formula  symmetry  case  theory  remark  result
Be-doped rocksalt Al0.67Sc0.33N with 18.8% cation substitution and charge-compensating vacancies on 6.25% of the nitrogen sites  -  relaxed lattice parameters and positions (zero stress), one Al23Sc16Be9N45 SQS, no configurational averaging  r²SCAN+rVV10  -  mean Al charge state from Bader partitioning, positive for electron loss 2.52 e; mean Sc charge state from Bader partitioning, positive for electron loss 1.88 e; mean Be charge state from Bader partitioning, positive for electron loss 1.72 e; mean N charge state from Bader partitioning, positive for electron loss -2.30 e
Sn-doped wurtzite Zn0.67Mg0.33O with Sn on 2.08% of cation sites and charge-compensating vacancies on 2.08% of cation sites  -  zero stress, single Zn30Mg16SnO48 SQS, monodomain state  r²SCAN+rVV10  not checked against measurements; linear only in small strains  piezoelectric constant e31 -0.56 C/m²; piezoelectric constant e15 -0.42 C/m²; piezoelectric stress constant e31,f of a clamped thin film -2.79 C/m²
a-BN (sp²)  -  reaction B-N + NH3 → B-NH2 + H-N of one molecule with one B-N bond, lowest among the bonds of this kind examined  rev-vdW-DF2 on r²SCAN+rVV10 geometries  barely checked against measurements; the glass is a bond-switching model; probably about 0.2 eV too low, to judge by coupled cluster on molecules  transition-state energy relative to the gas-phase molecule and pristine glass -1.25 eV
Pca2₁ Hf0.5Zr0.5O2 with 3.12% Sr on cation sites, compensated by vacancies on 1.56% of O sites  -  (001) film with εxx = εyy = -2% in the film plane, one quasirandom Zr16Hf15SrO63 supercell, monodomain, index 1 for the long axis, index 3 for the polarization direction relative to fluorite  DFT (LDA)  not checked against measurements  elastic modulus C11 445 GPa; elastic modulus C22 380 GPa; elastic modulus C33 403 GPa; elastic modulus C23 144 GPa; elastic modulus C13 153 GPa; elastic modulus C12 203 GPa
aqueous hydrolysis of the Si-N bond of Si(NHSiH3)2F-NHSiH3 (Si3N4 cluster model) assisted by ethylenediamine (EDA)  -  extra explicit waters: 3, etchant: 1 M, mechanism: associative  ωB97M-V/SMD//B3LYP-D4  this method missed its lab check  E_elec(RC) rel. to isolated reactants -35.4 kJ mol⁻¹; electronic energy of the first transition state (Si-O bond formation) relative to the separated reactants -23.0 kJ mol⁻¹; electronic energy of INT1 (adduct) relative to the isolated reactants -45.7 kJ mol⁻¹; TS2 electronic energy (H transfer, vs. free reactants) -44.9 kJ mol⁻¹; ΔE_elec of INT2 (adduct) vs. separated reactants -78.5 kJ mol⁻¹; electronic energy of the third saddle point (H transfer) relative to the separated-reactant limit -34.6 kJ mol⁻¹
gaseous Ta(NtBu)(NEt2)3  -  name: (tert-butylimido)tris(diethylamido)tantalum (TBTDET)  ωB97X-D3(BJ)  -  zero point energy (ZPE) 14.877 eV
polar Pca2₁ phase of Hf0.5Zr0.5O2 with 18.8 cat.% Ce  -  relaxed lattice parameters and positions (zero stress), one Hf13Zr13Ce6O64 SQS, no configurational averaging  DFT (LDA)  -  lattice parameter a 5.239 angstrom; b-axis length 5.086 angstrom; lattice parameter c 5.102 angstrom
amorphous SiO2 surface with an OH density of 4.1 nm⁻²  -  octylphosphonic acid adsorbed, in-plane cell area 2.90 nm², pressure of the gas 10 Pa  transition-state theory on ωB97M-V//r²SCAN+rVV10  not checked against measurements; one patch of a glass that a learned potential made; the slab has a lower form  log10 θeq of the intact molecule at 250 °C, neglecting reactions -0.7
hydroxylated rutile SnO2(110), with 4.7 terminal OH and 4.7 bridging OH per nm², after adsorbing 4.7 HCl per nm²  -  periodic surface cell, 1.29 nm² in area  r²SCAN+rVV10  sensitive to the slab's thickness  initial mean Bader charge of surface Sn later bonded to 1 added Cl 2.60 e; mean Bader charge of surface Sn bonded to 1 added Cl, after modification 2.54 e; average initial length of the Sn–O back bonds left unbroken by the modification, for surface Sn atoms that bond to 1 added Cl 2.078 angstrom; mean bond distance from surface Sn carrying 1 added Cl to its back-bonded O neighbors, intact bonds, after modification 2.073 angstrom
reaction Ru(acac)3(g) + 3/2 CH3CH(CH3)OH(g) → Ru(s) + 3/2 CH3C(CH3)O(g) + 6 C2H4(g) + 3 CO2(g)  -  acac: acetylacetonate  ωB97M-V with measured sublimation enthalpies  this method missed its lab check  enthalpy of reaction at 298 K 3.01 eV
Ni in place of one Pd atom 2.3 Å below the Pd(111) surface  -  -  r²SCAN+rVV10 on rescaled rev-vdW-DF2 geometries  the same calculation in rev-vdW-DF2 missed its lab check on pure metals; magnetic, but relaxed without spin  E_f(Ni_Pd) referenced to solid Pd and FM bulk Ni 0.23 eV
ruthenium monoaluminide  Pm-3m, #221  substitutional V on the Ru sublattice at an anti-phase boundary on (110), fault vector 1/2[1-11], slid laterally off the ideal configuration  DFT-r2SCAN  -  dNN(V), site closest to fault plane 2.495 angstrom; shortest interatomic distance to V at a site far from the fault 2.707 angstrom; relaxation volume at a bulk-like site far from the fault plane 2.3 Å^3
oxygen vacancy in TiN(001)/amorphous Ta2O5/TiN(001) capacitor stack with 5.2 nm⁻² of additional oxygen  -  at interface 1, 2.0 Å away from the last atomic plane of the electrode, bonded to 1×Ta and 1×Ti, 8.6×10¹³ cm⁻²  DFT-r2SCAN  one site in one model; not checked against measurements  formation energy with EF at the electrode Fermi level, relative to O2 molecules 4.06 eV; scavenging reaction energy, this site's O to an inner N site of the electrode with the N pushed interface-ward or into the interface, negative if favorable 4.22 eV; E_scav(O), this site → pre-existing V_N in the electrode (negative = exothermic) -0.66 eV; segregation energy of this site's O to the nearer interface (negative = segregation favored) 2.56 eV
amorphous In-Ga-Zn oxide (In:Ga:Zn = 1:4:1)  -  Ga atom (bonded to 5 O; 3.71 Å from the defect) at an O vacancy holding one H (charge +1; as H on metal; the missing O was bonded to 1 In and 2 Ga; nearest metals Ga at 1.9 Å, In at 2.5 Å, Ga at 2.9 Å, Ga at 2.9 Å and Ga at 3.3 Å)  DFT-r2SCAN  not checked against measurements; a learned potential made the glass; without the cell's charged background, about 0.2 eV higher per unit of positive charge; with the core hole its sign may differ  initial-state Ga 1s core-level binding energy shift relative to the Ga average in the defect-free film -0.24 eV; initial-state Ga 1s core-level binding energy shift relative to the same atom in the defect-free structure 0.14 eV
amorphous In-Ga-Zn-O (In:Ga:Zn = 4:1:1)  -  O atom (bonded to 1 In and 2 Zn; 3.85 Å from the defect) at an O vacancy (charge +2; the missing O was bonded to 2 In and 2 Zn; nearest metals In at 2.0 Å, Zn at 2.4 Å, In at 2.7 Å, Zn at 2.8 Å and In at 3.4 Å)  DFT-r2SCAN  not checked against measurements; a learned potential made the glass; includes a lasting rearrangement of the glass; without the cell's charged background, about 0.2 eV higher per unit of positive charge; with the core hole its sign may differ  initial-state O 1s core-level binding energy shift relative to the O average in the defect-free film 0.09 eV; initial-state O 1s core-level binding energy shift relative to the same atom in the defect-free structure 0.09 eV
dissociation of adsorbed SiH2CH2CHCH2 into adsorbed SiHCH2CHCH2 and H on the Ni/Si-terminated NiSi(111) surface  -  -  rev-vdW-DF2  the barrier may be too low, as DFT didn't follow the whole path  stretched Si-H bond length in the TS geometry (bond breaking) 2.33 angstrom; absolute value of the transition-state imaginary frequency, frozen slab 538 cm⁻¹; net Bader charge of the adsorbate at the transition state -1.03 e; ZPE correction to the forward barrier -0.08 eV